Calculated properties

Task: estimate the HSE06 on r2SCAN geometries result for an O atom (bonded to 3 Ga and 1 Zn; to 2 Ga and 1 Zn without the defect; 2.57 Å from the defect) at an O vacancy holding one H (charge +1; as H on metal; the missing O was bonded to 1 Ga and 2 Zn; nearest metals Zn at 1.9 Å, Zn at 2.1 Å, Ga at 2.1 Å, Zn at 2.8 Å and In at 3.3 Å) in amorphous InGaZnO4 (a-InGaZnO4) (remark: such values missed their lab check; a learned potential made the glass; includes a lasting rearrangement of the glass).
Answer: quadrupole coupling C_Q of ¹⁷O 2.68 MHz